We ran DFT-r2SCAN on Y2Mo4O15 (P21/c) and found that its shear modulus is 28 GPa and its Young's modulus is 71 GPa. When ordered AgGa$_{0.5}$Al$_{0.5}$SeS (C2) is calculated with DFT-r2SCAN, the volume is 22.9 Å³ per atom. We ran phonons alone in r2SCAN, at 300 K on Cu$_{7}$Al (Fm$\bar{3}$m) and found that its mean free path of electrons at 300 K in r2SCAN, with any correction for spin-orbit coupling is 24.3 nm and its phonon-limited resistivity at 300 K is 3.53 μΩ cm. When La$_{2}$Sc$_{2}$Si$_{2}$O (I4/mmm) is calculated with DFT-r2SCAN, the volume is 21.7 Å³ per atom.